Calculated properties

Formula & Case & Theory & Remark & Infrared band strength per cell for out-of-plane polarisation [km/mol] \\
\hline
OH-terminated α-cristobalite SiO$_2$(101) with 4.9 single Si-OH groups per nm² & band of the rock of CH3 bonded to C (mixed with the rock of CH2 bonded to C and N; the highest in wavenumber of 3 such; one mode per cell) at the reacting site after the step O-H* + SiMe3(NEt2) → O-SiMe2(NEt2)* + CH4, 1.6 nm² surface cell & rev-vdW-DF2 & not checked against measurements; the product may have lower forms & 0.8 \\